formula	method	remark	result
elementary step *SiCl2I2 → *SiClI2 + *Cl on the Si/Ti-terminated (131) facet of TiSi2 (C54 structure, a < b < c)	harmonic transition-state theory on rev-vdW-DF2	this method missed its lab check on barriers; an adsorbate has partly split; it probably has a faster way to split	log10 of the forward rate constant in s⁻¹ at 200 °C 12.6; log10 of the forward rate constant in s⁻¹ at 300 °C 12.6; log10 of the forward rate constant in s⁻¹ at 400 °C 12.6
I⁻ + GaH2⁺ ion-pair channel of gas-phase GaH2I under electron impact	PBE0-D3(BJ)//ωB97X-D3(BJ)	not checked against measurements	Eth (thermochemical, 0 K) 7.37 eV